Computed values

Task: estimate the r2SCAN+U result for the lithium manganese iron oxide Li3MnFeO6 in C2.
Answer: E above hull 68 meV atom⁻¹ and crystallographic density Dx 3.82 g/cm³